Computed values

| formula | space group | theory | net magnetic moment μ [μB/atom] |
|---|---|---|---|
| GaNb4S8 | F-43m | SCAN | 0.00 |